First-principles data

[rVV10] C₄H₅NO₄Se (space group P1̄, triclinic) (remark: doubtful): hole effective mass mh* harmonically averaged over directions = 4.407 m₀
[GGA-PBEsol] Mg₂ZnAl (space group P4mm, tetragonal): volume = 18.4 A^3/atom
[r²SCAN] MgCdHfO₄ (space group Imma, orthorhombic): hole effective mass mh* harmonically averaged over directions = 1.028 m₀
[vdW-DF-cx] Ti2CSi (space group P63/mmc): volume = 12.7 A^3/atom